Relaxed structures from a DFT study of the etch step (*Si)3Si(OH) + H2O(g) + H2O(g) → (*Si)2Si(OH)2 + *SiH + H2O(g) (H2O breaking the Si-Si back bond, with a second H2O as the proton's relay) on Si(111), with one OH on each top Si atom

They can include metastable forms, forms that only their symmetry keeps from distorting, and reference structures, such as a clean host or a free molecule. Many lattices were held, and may come from another functional. Learned potentials proposed many of the starting structures, and made any amorphous part.

A slab (22 H, 11 O and 54 Si atoms), relaxed in r2SCAN+rVV10 with the first 27 atoms held:
87
Lattice="11.531 0 0 -5.7655 9.9861 0 0 0 27.5" pbc="T T F"
H 1.922 1.11 6
H 5.765 1.11 6
H 9.609 1.11 6
H 0 4.439 6
H 3.843 4.439 6
H 7.687 4.439 6
H -1.922 7.767 6
H 1.922 7.767 6
H 5.765 7.767 6
Si 1.922 1.11 7.495
Si 5.765 1.11 7.495
Si 9.609 1.11 7.495
Si 0 4.438 7.495
Si 3.844 4.438 7.495
Si 7.687 4.438 7.495
Si -1.922 7.767 7.495
Si 1.922 7.767 7.495
Si 5.766 7.767 7.495
Si 0 0 8.28
Si 3.844 0 8.28
Si 7.687 0 8.28
Si -1.922 3.329 8.28
Si 1.922 3.329 8.28
Si 5.766 3.329 8.28
Si -3.844 6.657 8.28
Si 0 6.657 8.28
Si 3.844 6.657 8.28
Si 0.009 0.007 10.621
Si 3.833 0.026 10.626
Si 7.696 0.002 10.609
Si 1.928 3.345 10.632
Si 5.744 3.333 10.642
Si 9.607 3.328 10.624
Si 0.008 6.641 10.618
Si 7.669 6.634 10.644
Si 3.855 6.657 10.627
Si -0.005 8.874 11.321
Si 0.006 2.227 11.399
Si 7.677 2.217 11.379
Si -1.917 5.546 11.416
Si 1.944 5.562 11.43
Si -3.838 8.864 11.385
Si 3.855 8.882 11.393
Si 3.826 2.235 11.478
Si 5.742 5.536 11.492
Si 0.004 8.833 13.635
Si -0.003 2.222 13.749
Si 7.664 2.204 13.713
Si -3.814 8.832 13.728
Si 3.863 8.882 13.743
Si -1.876 5.52 13.774
Si 2.112 5.476 13.775
Si 3.818 2.19 13.863
Si 5.748 5.488 13.884
Si 1.915 7.746 14.415
Si 1.873 1.039 14.532
Si 5.769 1.018 14.474
Si 9.589 1.121 14.509
Si 7.747 4.406 14.541
Si 0.106 4.465 14.466
Si -1.875 7.742 14.51
Si 5.79 7.751 14.496
Si 4.001 4.264 14.998
O 5.859 0.743 16.139
O 1.797 7.935 16.13
O 1.729 0.829 16.2
O 9.552 1.08 16.185
O 5.192 3.663 16.219
O 7.865 4.289 16.203
O 0.221 4.444 16.167
O -1.778 7.738 16.179
O 5.802 7.836 16.209
H 2.073 4.693 16.342
O 3.048 4.663 16.435
H 1.419 8.793 16.384
H 6.962 4.1 16.531
H 5.774 1.588 16.607
H 9.242 1.906 16.58
H -0.375 5.056 16.617
H -1.59 8.602 16.567
H 6.207 8.645 16.556
H 1.325 1.57 16.666
H 2.937 7.449 16.945
H 3.511 5.939 17.041
H 4.582 7.261 16.966
H 4.714 3.6 17.055
O 3.712 6.909 17.374

A slab (22 H, 11 O and 54 Si atoms), relaxed in r2SCAN+rVV10 with the first 27 atoms held:
87
Lattice="11.531 0 0 -5.7655 9.9861 0 0 0 27.5" pbc="T T F"
H 1.922 1.11 6
H 5.765 1.11 6
H 9.609 1.11 6
H 0 4.439 6
H 3.843 4.439 6
H 7.687 4.439 6
H -1.922 7.767 6
H 1.922 7.767 6
H 5.765 7.767 6
Si 1.922 1.11 7.495
Si 5.765 1.11 7.495
Si 9.609 1.11 7.495
Si 0 4.438 7.495
Si 3.844 4.438 7.495
Si 7.687 4.438 7.495
Si -1.922 7.767 7.495
Si 1.922 7.767 7.495
Si 5.766 7.767 7.495
Si 0 0 8.28
Si 3.844 0 8.28
Si 7.687 0 8.28
Si -1.922 3.329 8.28
Si 1.922 3.329 8.28
Si 5.766 3.329 8.28
Si -3.844 6.657 8.28
Si 0 6.657 8.28
Si 3.844 6.657 8.28
Si 3.831 0.049 10.63
Si -1.922 3.328 10.627
Si 1.927 3.354 10.632
Si -0.059 6.673 10.582
Si 3.856 6.652 10.642
Si -5.754 9.975 10.616
Si 1.947 9.981 10.612
Si 5.758 3.331 10.654
Si 7.666 6.621 10.66
Si 1.863 5.608 11.319
Si -0.005 8.891 11.307
Si 0.012 2.212 11.362
Si 7.688 2.206 11.394
Si -3.827 8.86 11.376
Si 3.865 8.871 11.424
Si 3.837 2.258 11.509
Si -1.919 5.534 11.459
Si 5.746 5.52 11.545
Si 1.91 5.605 13.637
Si 0.045 8.799 13.611
Si 0.039 2.171 13.69
Si 7.712 2.17 13.732
H 3.257 4.952 13.691
Si -3.769 8.808 13.707
Si -1.78 5.501 13.835
Si 3.921 8.853 13.786
Si 3.874 2.144 13.909
Si 5.869 5.474 13.967
Si 1.896 1.009 14.539
Si 5.825 0.954 14.484
Si 9.65 1.1 14.522
Si 0.163 4.348 14.536
Si -1.832 7.744 14.531
Si 1.954 7.789 14.484
Si 7.863 4.363 14.583
Si 5.86 7.753 14.577
Si 4.379 4.062 15.208
O 5.881 0.619 16.136
O 3.167 4.694 16.137
O 1.686 0.823 16.195
O 9.654 1.136 16.189
O 0.355 4.212 16.18
O 8.027 4.216 16.233
O -1.777 7.862 16.184
O 1.786 7.897 16.155
O 5.945 7.908 16.248
H 1.268 4.44 16.434
H 1.335 8.709 16.436
O 5.374 3.432 16.467
H -1.469 8.713 16.522
H 6.38 8.721 16.549
H 5.809 1.44 16.649
H 1.199 1.54 16.622
H 9.444 2.001 16.567
H 7.176 3.955 16.627
H 3.454 5.485 16.717
H 4.629 7.173 17.228
H 3.087 7.296 17.244
H 4.928 3.594 17.309
O 3.82 6.727 17.553

A slab (22 H, 11 O and 54 Si atoms), relaxed in r2SCAN+rVV10 with the first 27 atoms held:
87
Lattice="11.531 0 0 -5.7655 9.9861 0 0 0 27.5" pbc="T T F"
H 1.922 1.11 6
H 5.765 1.11 6
H 9.609 1.11 6
H 0 4.439 6
H 3.843 4.439 6
H 7.687 4.439 6
H -1.922 7.767 6
H 1.922 7.767 6
H 5.765 7.767 6
Si 1.922 1.11 7.495
Si 5.765 1.11 7.495
Si 9.609 1.11 7.495
Si 0 4.438 7.495
Si 3.844 4.438 7.495
Si 7.687 4.438 7.495
Si -1.922 7.767 7.495
Si 1.922 7.767 7.495
Si 5.766 7.767 7.495
Si 0 0 8.28
Si 3.844 0 8.28
Si 7.687 0 8.28
Si -1.922 3.329 8.28
Si 1.922 3.329 8.28
Si 5.766 3.329 8.28
Si -3.844 6.657 8.28
Si 0 6.657 8.28
Si 3.844 6.657 8.28
Si -0.005 0.015 10.611
Si 3.851 0.01 10.624
Si 7.683 0.002 10.624
Si -1.907 3.335 10.639
Si 1.92 3.333 10.641
Si 5.76 3.32 10.628
Si 7.696 6.638 10.613
Si 0.001 6.661 10.638
Si 3.836 6.65 10.625
Si -3.849 8.867 11.322
Si 0.008 2.217 11.449
Si 3.838 2.222 11.442
Si 7.696 2.223 11.397
Si 5.767 5.544 11.387
Si -1.915 5.553 11.448
Si 1.918 5.551 11.446
Si 0 8.881 11.425
Si 3.849 8.876 11.373
Si -3.865 8.835 13.631
Si 7.7 2.197 13.741
Si 5.777 5.515 13.729
Si 3.865 8.855 13.708
Si 0.022 2.179 13.82
Si 3.832 2.19 13.81
Si -1.913 5.541 13.822
Si 1.912 5.534 13.818
Si -0.002 8.871 13.785
Si 9.606 1.061 14.528
Si 3.864 4.427 14.536
Si 7.687 4.399 14.537
Si 5.78 7.729 14.486
Si -1.97 7.795 14.511
Si 1.953 7.78 14.524
Si 1.936 0.986 14.551
Si 5.786 1.104 14.555
Si -0.005 4.393 14.603
O 1.985 0.6 16.164
O 9.531 0.846 16.187
O 5.842 1.028 16.218
O 7.623 4.236 16.2
O 3.963 4.415 16.22
O 5.818 7.632 16.154
O 2.065 7.824 16.206
O -2.152 7.923 16.179
O -0.039 4.281 16.257
H -2.553 8.767 16.453
H 4.197 5.264 16.617
H 5.987 8.468 16.609
H 2.382 8.67 16.554
H 9.495 1.652 16.717
H 5.962 1.873 16.667
H 7.623 5.06 16.702
H -0.099 5.165 16.748
H 2.005 1.41 16.765
H 1.205 3.339 17.137
H -0.859 7.127 17.149
H 0.69 7.072 17.146
H 2.742 3.379 17.187
O -0.102 6.58 17.436
O 1.981 2.842 17.473

A slab (22 H, 11 O and 54 Si atoms), relaxed in r2SCAN+rVV10 with the first 27 atoms held:
87
Lattice="11.531 0 0 -5.7655 9.9861 0 0 0 27.5" pbc="T T F"
H 1.922 1.11 6
H 5.765 1.11 6
H 9.609 1.11 6
H 0 4.439 6
H 3.843 4.439 6
H 7.687 4.439 6
H -1.922 7.767 6
H 1.922 7.767 6
H 5.765 7.767 6
Si 1.922 1.11 7.495
Si 5.765 1.11 7.495
Si 9.609 1.11 7.495
Si 0 4.438 7.495
Si 3.844 4.438 7.495
Si 7.687 4.438 7.495
Si -1.922 7.767 7.495
Si 1.922 7.767 7.495
Si 5.766 7.767 7.495
Si 0 0 8.28
Si 3.844 0 8.28
Si 7.687 0 8.28
Si -1.922 3.329 8.28
Si 1.922 3.329 8.28
Si 5.766 3.329 8.28
Si -3.844 6.657 8.28
Si 0 6.657 8.28
Si 3.844 6.657 8.28
Si -0.003 0.01 10.624
Si 3.844 0.014 10.611
Si 7.697 0.009 10.624
Si 1.928 3.333 10.642
Si 5.762 3.33 10.642
Si 9.608 3.317 10.634
Si 0.007 6.64 10.616
Si 7.684 6.644 10.616
Si 3.845 6.661 10.634
Si -3.838 8.871 11.347
Si 0 8.869 11.334
Si 0.008 2.223 11.433
Si 3.845 2.217 11.45
Si 7.68 2.22 11.442
Si -1.922 5.541 11.39
Si 1.928 5.554 11.44
Si 5.763 5.553 11.434
Si 3.848 8.881 11.419
Si -1.925 5.512 13.732
Si -3.812 8.856 13.67
Si -0.014 8.851 13.65
Si 0.014 2.197 13.795
Si 3.843 2.192 13.823
Si 7.673 2.193 13.81
Si 1.918 5.542 13.808
Si 5.767 5.542 13.8
Si 3.851 8.87 13.778
Si -1.906 7.73 14.474
Si 1.886 7.791 14.505
Si 5.816 7.787 14.505
Si 1.922 1.034 14.557
Si 5.76 1.02 14.551
Si 9.614 1.095 14.566
Si -0.013 4.418 14.553
Si 3.845 4.423 14.577
Si 7.693 4.418 14.557
O -1.869 7.65 16.146
O 1.878 0.746 16.194
O 5.761 0.679 16.184
O 9.62 0.979 16.227
O -0.087 4.348 16.218
O 3.851 4.361 16.239
O 7.747 4.36 16.223
O 1.738 7.883 16.185
O 5.964 7.856 16.187
H 1.389 8.733 16.495
H 6.345 8.689 16.506
H -1.71 8.498 16.578
H 9.675 1.817 16.701
H -0.239 5.194 16.655
H 7.804 5.217 16.662
H 3.845 5.252 16.732
H 2.478 1.276 16.762
H 5.211 1.253 16.761
H 3.856 3.031 17.11
H 3.07 7.138 17.126
H 4.624 7.135 17.126
O 3.845 6.627 17.434
O 3.858 2.115 17.522
H 3.85 2.247 18.475

A slab (22 H, 11 O and 54 Si atoms), relaxed in r2SCAN+rVV10 with the first 27 atoms held:
87
Lattice="11.531 0 0 -5.7655 9.9861 0 0 0 27.5" pbc="T T F"
H 1.922 1.11 6
H 5.765 1.11 6
H 9.609 1.11 6
H 0 4.439 6
H 3.843 4.439 6
H 7.687 4.439 6
H -1.922 7.767 6
H 1.922 7.767 6
H 5.765 7.767 6
Si 1.922 1.11 7.495
Si 5.765 1.11 7.495
Si 9.609 1.11 7.495
Si 0 4.438 7.495
Si 3.844 4.438 7.495
Si 7.687 4.438 7.495
Si -1.922 7.767 7.495
Si 1.922 7.767 7.495
Si 5.766 7.767 7.495
Si 0 0 8.28
Si 3.844 0 8.28
Si 7.687 0 8.28
Si -1.922 3.329 8.28
Si 1.922 3.329 8.28
Si 5.766 3.329 8.28
Si -3.844 6.657 8.28
Si 0 6.657 8.28
Si 3.844 6.657 8.28
Si 0.007 0.006 10.626
Si 3.837 0.008 10.618
Si 7.7 0.01 10.623
Si 1.93 3.333 10.644
Si 5.766 3.322 10.636
Si 9.607 3.316 10.63
Si 0.011 6.643 10.615
Si 3.838 6.656 10.634
Si 7.678 6.661 10.618
Si 0.002 8.872 11.332
Si 0.007 2.222 11.426
Si 3.849 2.214 11.445
Si 7.686 2.22 11.447
Si -1.927 5.547 11.362
Si 5.763 5.545 11.409
Si -3.84 8.876 11.404
Si 3.854 8.878 11.406
Si 1.923 5.549 11.458
Si -0.007 8.856 13.646
Si -1.956 5.544 13.693
Si 0.012 2.211 13.785
Si 3.851 2.202 13.815
Si 7.683 2.201 13.818
Si 5.753 5.54 13.759
Si 1.905 5.551 13.84
Si -3.832 8.873 13.751
Si 3.864 8.865 13.756
Si 5.768 1.023 14.545
Si -0.067 4.442 14.525
Si 7.678 4.441 14.537
Si -1.896 7.747 14.486
Si 1.903 7.814 14.505
Si 5.791 7.75 14.537
Si 1.923 1.084 14.584
Si 9.625 1.085 14.551
Si 3.848 4.432 14.576
O 5.784 0.669 16.175
O 9.645 0.924 16.212
O 1.855 0.968 16.235
O 3.906 4.418 16.241
O -0.227 4.456 16.212
O 7.758 4.472 16.208
O -1.789 7.627 16.15
O 5.845 7.633 16.199
O 1.808 7.938 16.182
H -1.007 4.941 16.515
H 1.608 8.829 16.504
H 7.354 5.249 16.615
H -1.443 8.418 16.582
H 9.786 1.735 16.713
H 3.175 4.931 16.732
H 5.942 8.471 16.668
H 5.263 1.257 16.767
H 2.566 1.392 16.758
H 4.007 3.072 17.09
H 1.179 5.134 17.154
H 1.925 6.489 17.191
O 3.994 2.168 17.527
O 1.992 5.559 17.492
H 3.995 2.326 18.476

A slab (22 H, 11 O and 54 Si atoms), relaxed in r2SCAN+rVV10 with the first 27 atoms held:
87
Lattice="11.531 0 0 -5.7655 9.9861 0 0 0 27.5" pbc="T T F"
H 1.922 1.11 6
H 5.765 1.11 6
H 9.609 1.11 6
H 0 4.439 6
H 3.843 4.439 6
H 7.687 4.439 6
H -1.922 7.767 6
H 1.922 7.767 6
H 5.765 7.767 6
Si 1.922 1.11 7.495
Si 5.765 1.11 7.495
Si 9.609 1.11 7.495
Si 0 4.438 7.495
Si 3.844 4.438 7.495
Si 7.687 4.438 7.495
Si -1.922 7.767 7.495
Si 1.922 7.767 7.495
Si 5.766 7.767 7.495
Si 0 0 8.28
Si 3.844 0 8.28
Si 7.687 0 8.28
Si -1.922 3.329 8.28
Si 1.922 3.329 8.28
Si 5.766 3.329 8.28
Si -3.844 6.657 8.28
Si 0 6.657 8.28
Si 3.844 6.657 8.28
Si 0.005 0.008 10.633
Si 7.693 0 10.626
Si -1.917 3.322 10.625
Si 1.921 3.337 10.635
Si 5.763 3.326 10.624
Si -3.85 6.668 10.618
Si 0.012 6.654 10.628
Si 3.838 6.659 10.631
Si -1.924 9.98 10.62
Si 0.006 2.224 11.437
Si 3.84 2.208 11.395
Si 7.688 2.22 11.404
Si 5.766 5.549 11.394
Si -1.928 5.551 11.365
Si -3.842 8.88 11.424
Si 0.003 8.876 11.394
Si 3.851 8.878 11.414
Si 1.928 5.549 11.457
Si 3.84 2.189 13.736
Si -1.956 5.538 13.696
Si 5.773 5.539 13.738
Si 0.002 8.856 13.74
Si 0.007 2.206 13.805
Si 7.686 2.197 13.753
Si 1.936 5.528 13.836
Si -3.839 8.867 13.784
Si 3.855 8.859 13.767
Si 5.761 1.08 14.52
Si 9.603 1.085 14.545
Si -0.054 4.45 14.508
Si 3.898 4.391 14.531
Si 7.679 4.411 14.517
Si -1.909 7.728 14.518
Si 5.775 7.737 14.55
Si 1.923 7.77 14.55
Si 1.937 1.089 14.585
O 1.966 0.939 16.237
O 5.77 0.947 16.186
O 9.556 0.942 16.209
O 4.085 4.295 16.177
O 7.689 4.326 16.184
O -0.228 4.456 16.19
O -1.842 7.511 16.177
O 5.789 7.586 16.212
O 1.886 7.801 16.232
H -0.661 5.248 16.539
H 3.295 3.906 16.631
H 7.372 5.117 16.638
H 1.87 8.694 16.604
H 5.735 1.785 16.664
H 9.499 1.77 16.701
H -1.771 8.318 16.701
H 5.84 8.412 16.707
H 2.014 1.741 16.787
H 1.096 3.809 17.128
O 1.92 3.497 17.562
H 2.484 6.602 17.626
H 3.751 5.786 17.716
H 2.203 4.291 18.074
O 2.942 5.976 18.213

A slab (20 H, 10 O and 54 Si atoms), relaxed in r2SCAN+rVV10 with the first 27 atoms held:
84
Lattice="11.531 0 0 -5.7655 9.9861 0 0 0 27.5" pbc="T T F"
H 1.922 1.11 6
H 5.765 1.11 6
H 9.609 1.11 6
H 0 4.439 6
H 3.843 4.439 6
H 7.687 4.439 6
H -1.922 7.767 6
H 1.922 7.767 6
H 5.765 7.767 6
Si 1.922 1.11 7.495
Si 5.765 1.11 7.495
Si 9.609 1.11 7.495
Si 0 4.438 7.495
Si 3.844 4.438 7.495
Si 7.687 4.438 7.495
Si -1.922 7.767 7.495
Si 1.922 7.767 7.495
Si 5.766 7.767 7.495
Si 0 0 8.28
Si 3.844 0 8.28
Si 7.687 0 8.28
Si -1.922 3.329 8.28
Si 1.922 3.329 8.28
Si 5.766 3.329 8.28
Si -3.844 6.657 8.28
Si 0 6.657 8.28
Si 3.844 6.657 8.28
Si 3.843 0.045 10.649
Si 7.703 0.002 10.624
Si 1.928 3.331 10.619
Si 9.605 3.324 10.631
Si 3.85 6.64 10.623
Si -0.066 6.692 10.578
Si -5.749 9.976 10.613
Si 5.773 3.323 10.659
Si 7.659 6.639 10.659
Si 1.849 5.588 11.249
Si 0.006 2.211 11.368
Si -1.926 5.541 11.428
Si -3.826 8.873 11.406
Si 0.007 8.89 11.38
Si 3.863 8.861 11.374
Si 7.7 2.206 11.455
Si 3.846 2.264 11.513
Si 5.741 5.518 11.519
Si 1.893 5.546 13.541
H 3.2 4.835 13.607
Si 0.035 2.165 13.699
Si 0.085 8.797 13.715
Si 3.912 8.84 13.71
Si 7.722 2.176 13.827
Si -1.792 5.53 13.789
Si -3.777 8.846 13.75
Si 3.899 2.184 13.911
Si 5.842 5.508 13.926
Si 9.667 1.054 14.527
Si 0.128 4.358 14.498
Si 7.836 4.428 14.546
Si 2.023 7.683 14.45
Si -1.842 7.756 14.546
Si 5.81 0.971 14.565
Si 1.928 1.066 14.555
Si 5.828 7.778 14.565
Si 4.426 4.094 15.24
O 3.166 4.761 16.103
O 2.111 7.433 16.111
O 5.759 0.69 16.209
O 1.746 0.975 16.216
O 9.669 1.016 16.195
O 0.265 4.3 16.157
O 7.826 4.505 16.236
O -1.852 7.811 16.208
O 5.713 7.984 16.221
H 3.141 5.72 16.263
O 5.387 3.425 16.425
H 1.151 4.559 16.457
H 10.413 0.527 16.573
H 1.564 1.818 16.649
H 6.259 3.838 16.599
H -1.444 8.605 16.581
H 5.618 1.531 16.681
H 8.652 4.287 16.684
H 6.548 7.941 16.702
H 2.214 8.224 16.653

A slab (20 H, 10 O and 54 Si atoms), relaxed in r2SCAN+rVV10 with the first 27 atoms held:
84
Lattice="11.531 0 0 -5.7655 9.9861 0 0 0 27.5" pbc="T T F"
H 1.922 1.11 6
H 5.765 1.11 6
H 9.609 1.11 6
H 0 4.439 6
H 3.843 4.439 6
H 7.687 4.439 6
H -1.922 7.767 6
H 1.922 7.767 6
H 5.765 7.767 6
Si 1.922 1.11 7.495
Si 5.765 1.11 7.495
Si 9.609 1.11 7.495
Si 0 4.438 7.495
Si 3.844 4.438 7.495
Si 7.687 4.438 7.495
Si -1.922 7.767 7.495
Si 1.922 7.767 7.495
Si 5.766 7.767 7.495
Si 0 0 8.28
Si 3.844 0 8.28
Si 7.687 0 8.28
Si -1.922 3.329 8.28
Si 1.922 3.329 8.28
Si 5.766 3.329 8.28
Si -3.844 6.657 8.28
Si 0 6.657 8.28
Si 3.844 6.657 8.28
Si 7.699 0.003 10.628
Si 1.929 3.332 10.623
Si 9.61 3.316 10.625
Si -0.064 6.698 10.577
Si 3.845 6.652 10.625
Si -5.747 9.974 10.615
Si 3.849 0.045 10.651
Si 5.761 3.328 10.656
Si 7.658 6.633 10.652
Si 1.849 5.591 11.252
Si 0.011 2.206 11.377
Si 7.69 2.215 11.434
Si -1.923 5.534 11.402
Si -3.82 8.866 11.391
Si 0.006 8.889 11.405
Si 3.862 8.873 11.392
Si 3.842 2.261 11.523
Si 5.735 5.526 11.513
Si 1.902 5.544 13.544
H 3.209 4.832 13.599
Si 0.043 2.153 13.714
Si -1.78 5.501 13.75
Si -3.76 8.824 13.729
Si 3.933 8.838 13.735
Si 7.714 2.172 13.796
Si 0.089 8.787 13.752
Si 3.898 2.179 13.928
Si 5.847 5.501 13.914
Si 9.655 1.06 14.525
Si 0.139 4.349 14.498
Si 7.849 4.412 14.521
Si -1.844 7.706 14.531
Si 2.041 7.678 14.468
Si 1.933 1.029 14.555
Si 5.818 0.974 14.575
Si 5.858 7.757 14.573
Si 4.431 4.102 15.242
O 3.161 4.76 16.096
O 2.149 7.425 16.126
O 1.751 0.838 16.21
O 5.812 0.753 16.226
O 9.667 0.951 16.194
O 0.274 4.296 16.156
O 7.944 4.371 16.217
O -1.9 7.595 16.193
O 5.864 7.806 16.236
H 3.138 5.716 16.277
O 5.407 3.47 16.436
H 1.175 4.513 16.444
H 6.282 3.885 16.586
H 8.323 5.168 16.614
H 6.132 8.656 16.611
H 1.411 1.609 16.68
H 5.658 1.609 16.669
H 9.476 1.772 16.663
H 2.312 8.212 16.661
H -1.699 8.405 16.676

A slab (20 H, 10 O and 54 Si atoms), relaxed in r2SCAN+rVV10 with the first 27 atoms held:
84
Lattice="11.531 0 0 -5.7655 9.9861 0 0 0 27.5" pbc="T T F"
H 1.922 1.11 6
H 5.765 1.11 6
H 9.609 1.11 6
H 0 4.439 6
H 3.843 4.439 6
H 7.687 4.439 6
H -1.922 7.767 6
H 1.922 7.767 6
H 5.765 7.767 6
Si 1.922 1.11 7.495
Si 5.765 1.11 7.495
Si 9.609 1.11 7.495
Si 0 4.438 7.495
Si 3.844 4.438 7.495
Si 7.687 4.438 7.495
Si -1.922 7.767 7.495
Si 1.922 7.767 7.495
Si 5.766 7.767 7.495
Si 0 0 8.28
Si 3.844 0 8.28
Si 7.687 0 8.28
Si -1.922 3.329 8.28
Si 1.922 3.329 8.28
Si 5.766 3.329 8.28
Si -3.844 6.657 8.28
Si 0 6.657 8.28
Si 3.844 6.657 8.28
Si 11.52 0.003 10.627
Si 5.762 3.337 10.623
Si 9.61 3.317 10.625
Si -3.777 6.7 10.578
Si 3.845 6.653 10.625
Si 1.904 9.975 10.614
Si 3.84 0.047 10.652
Si 1.929 3.328 10.656
Si 0.032 6.634 10.652
Si 5.843 5.596 11.257
Si 0 2.215 11.432
Si 7.679 2.206 11.377
Si -1.918 5.535 11.401
Si -3.847 8.892 11.405
Si -0.022 8.867 11.392
Si 3.827 8.874 11.391
Si 3.85 2.263 11.524
Si 1.956 5.525 11.511
Si 5.784 5.543 13.549
H 4.468 4.843 13.585
Si 7.643 2.147 13.713
Si -2.063 5.497 13.749
Si -0.083 8.817 13.731
Si 3.753 8.834 13.735
Si -0.026 2.168 13.793
Si -3.934 8.782 13.753
Si 3.793 2.169 13.928
Si 1.844 5.494 13.91
Si 9.565 1.057 14.523
Si 7.55 4.345 14.495
Si -0.158 4.408 14.518
Si -2.001 7.702 14.531
Si 5.645 7.677 14.474
Si 1.87 0.97 14.576
Si 5.758 1.02 14.558
Si 1.83 7.748 14.572
Si 3.262 4.094 15.239
O 4.543 4.753 16.077
O 5.542 7.44 16.134
O 1.877 0.762 16.227
O 5.938 0.833 16.213
O 9.552 0.953 16.192
O 7.425 4.292 16.154
O -0.25 4.36 16.214
O -1.941 7.597 16.194
O 1.827 7.792 16.236
H 4.535 5.699 16.305
O 2.292 3.478 16.446
H 6.523 4.509 16.443
H 1.407 3.878 16.576
H -0.621 5.158 16.615
H 1.564 8.641 16.615
H 2.042 1.618 16.665
H 6.298 1.597 16.679
H 9.756 1.773 16.656
H 5.391 8.235 16.66
H -2.131 8.413 16.673

A slab (20 H, 10 O and 54 Si atoms), relaxed in r2SCAN+rVV10 with the first 27 atoms held:
84
Lattice="11.531 0 0 -5.7655 9.9861 0 0 0 27.5" pbc="T T F"
H 1.922 1.11 6
H 5.765 1.11 6
H 9.609 1.11 6
H 0 4.439 6
H 3.844 4.439 6
H 7.687 4.439 6
H -1.922 7.768 6
H 1.922 7.768 6
H 5.765 7.768 6
Si 1.922 1.11 7.495
Si 5.766 1.11 7.495
Si 9.609 1.11 7.495
Si 0 4.438 7.495
Si 3.844 4.438 7.495
Si 7.687 4.438 7.495
Si -1.922 7.767 7.495
Si 1.922 7.767 7.495
Si 5.766 7.767 7.495
Si 0 0 8.28
Si 3.844 0 8.28
Si 7.687 0 8.28
Si -1.922 3.329 8.28
Si 1.922 3.329 8.28
Si 5.766 3.329 8.28
Si -3.844 6.658 8.28
Si 0 6.658 8.28
Si 3.844 6.658 8.28
Si 7.699 0.002 10.628
Si 1.929 3.333 10.623
Si 9.611 3.316 10.626
Si -0.064 6.697 10.578
Si 3.845 6.651 10.625
Si -5.747 9.975 10.615
Si 3.848 0.044 10.651
Si 5.764 3.327 10.655
Si 7.658 6.635 10.652
Si 1.848 5.591 11.254
Si 0.011 2.206 11.381
Si 7.693 2.214 11.436
Si -1.924 5.534 11.403
Si -3.821 8.866 11.396
Si 0.005 8.889 11.405
Si 3.863 8.873 11.391
Si 3.844 2.261 11.521
Si 5.735 5.524 11.511
Si 1.903 5.542 13.546
H 3.213 4.832 13.597
Si 0.046 2.149 13.719
Si -3.762 8.821 13.735
Si 3.931 8.833 13.734
Si 7.718 2.168 13.799
Si -1.779 5.498 13.75
Si 0.088 8.785 13.753
Si 3.901 2.175 13.924
Si 5.849 5.497 13.91
Si 9.658 1.052 14.528
Si 0.14 4.347 14.499
Si 7.85 4.409 14.522
Si -1.844 7.703 14.533
Si 2.039 7.676 14.471
Si 1.939 1.028 14.557
Si 5.82 0.971 14.576
Si 5.855 7.75 14.573
Si 4.431 4.099 15.237
O 3.157 4.754 16.089
O 2.142 7.432 16.13
O 1.772 0.843 16.214
O 5.81 0.757 16.226
O 9.671 0.932 16.196
O 0.275 4.299 16.157
O 7.94 4.372 16.218
O -1.9 7.591 16.195
O 5.85 7.785 16.237
H 3.154 5.705 16.294
O 5.404 3.472 16.437
H 1.177 4.519 16.443
H 6.282 3.881 16.583
H 8.313 5.172 16.614
H 6.078 8.641 16.623
H 1.472 1.626 16.69
H 5.655 1.614 16.667
H 9.515 1.756 16.672
H 2.284 8.225 16.661
H -1.722 8.408 16.677

A slab (20 H, 10 O and 54 Si atoms), relaxed in r2SCAN+rVV10 with the first 27 atoms held:
84
Lattice="11.531 0 0 -5.7655 9.9861 0 0 0 27.5" pbc="T T F"
H 1.922 1.11 6
H 5.765 1.11 6
H 9.609 1.11 6
H 0 4.439 6
H 3.843 4.439 6
H 7.687 4.439 6
H -1.922 7.767 6
H 1.922 7.767 6
H 5.765 7.767 6
Si 1.922 1.11 7.495
Si 5.765 1.11 7.495
Si 9.609 1.11 7.495
Si 0 4.438 7.495
Si 3.844 4.438 7.495
Si 7.687 4.438 7.495
Si -1.922 7.767 7.495
Si 1.922 7.767 7.495
Si 5.766 7.767 7.495
Si 0 0 8.28
Si 3.844 0 8.28
Si 7.687 0 8.28
Si -1.922 3.329 8.28
Si 1.922 3.329 8.28
Si 5.766 3.329 8.28
Si -3.844 6.657 8.28
Si 0 6.657 8.28
Si 3.844 6.657 8.28
Si 3.843 0.04 10.649
Si 1.929 3.329 10.619
Si 9.606 3.331 10.627
Si -0.066 6.682 10.586
Si 3.858 6.653 10.632
Si -5.745 9.973 10.614
Si 1.939 9.981 10.614
Si 5.758 3.332 10.65
Si 7.669 6.633 10.663
Si 1.862 5.585 11.252
Si 0.004 2.209 11.358
Si 7.686 2.208 11.394
Si -3.823 8.866 11.41
Si 0.009 8.886 11.373
Si 3.865 8.877 11.398
Si 3.842 2.259 11.514
Si -1.923 5.537 11.465
Si 5.747 5.524 11.528
Si 1.87 5.568 13.545
Si 0.026 2.165 13.685
Si 7.702 2.178 13.732
H 3.2 4.883 13.676
Si 0.075 8.805 13.706
Si 3.935 8.855 13.745
Si -1.8 5.518 13.844
Si -3.766 8.834 13.756
Si 3.874 2.188 13.918
Si 5.868 5.505 13.939
Si 2.023 7.713 14.443
Si 5.812 0.989 14.53
Si 9.632 1.089 14.507
Si 0.135 4.343 14.518
Si 1.902 1.052 14.557
Si 7.842 4.37 14.579
Si -1.83 7.757 14.572
Si 5.85 7.764 14.596
Si 4.354 4.154 15.195
O 2.123 7.432 16.102
O 5.821 0.753 16.185
O 1.698 0.941 16.215
O 9.627 1.072 16.177
O 0.352 4.199 16.162
O 7.985 4.217 16.231
O 3.189 4.848 16.17
H 3.029 5.813 16.179
O -1.781 7.852 16.226
O 5.818 7.826 16.257
H 1.242 4.47 16.44
O 5.285 3.502 16.485
H 5.649 1.592 16.644
H 1.19 1.666 16.601
H 9.368 1.911 16.58
H 7.128 3.963 16.615
H 2.359 8.193 16.647
H 6.212 8.619 16.645
H -1.368 8.654 16.573
H 4.915 3.837 17.312
